According to LDA + Landauer transport, Mn at the Σ5 CSL twist boundary on the (001) plane of fcc Ir (dopant on Ir site, 1.35 dopant atoms/nm²) (remark: the same calculation in r2SCAN missed its lab check on pure metals' clean boundaries; what a magnetic solute adds depends strongly on the functional; may not be converged) has an excess specific resistance relative to the clean boundary of 0.049 fΩ m², a RA product of 0.647 fΩ m², an electron reflection coefficient R (mean) of 57.0 % and an areal Landauer conductance of 0.8815 ×10¹⁵ S/m².
According to r2SCAN + Landauer transport, N at the Σ9 (114)[1-10] symmetric tilt grain boundary in bcc W (interstitial, 4.69 solute atoms per nm²) (remark: this method missed its lab check on pure metals' clean boundaries; the solute changed the boundary's structure; the functionals differ widely on the added resistance; may not be converged) has an excess specific resistance relative to the clean boundary of 0.33 fΩ m², a RA product of 1.65 fΩ m², an electron reflection coefficient R (mean) of 59.0 % and an areal Landauer conductance of 0.3566 ×10¹⁵ S/m².
According to PBEsol + Landauer transport, Mg at the [1-10]-tilt Σ11 (332) symmetric grain boundary in fcc Cu (dopant on Cu site, 0.83 dopant atoms/nm²) (remark: the same calculation in r2SCAN missed its lab check on pure metals' clean boundaries; may not be converged) has an excess specific resistance relative to the clean boundary of -0.004 fΩ m², a RA product of 0.178 fΩ m², an electron reflection coefficient R (mean) of 16.6 % and an areal Landauer conductance of 0.9349 ×10¹⁵ S/m².
At the r2SCAN + Landauer transport level, interstitial B at the Σ3 (112)[1-10] symmetric tilt grain boundary in L12 Al3Sc (number of solute atoms per unit GB area = 0.61 nm⁻²) (remark: this method missed its lab check on pure metals' clean boundaries; may not be converged) shows an excess specific resistance relative to the clean boundary of 0.030 fΩ m², a RA product of 1.81 fΩ m², an electron reflection coefficient R (mean) of 50.4 % and an areal Landauer conductance of 0.2788 ×10¹⁵ S/m².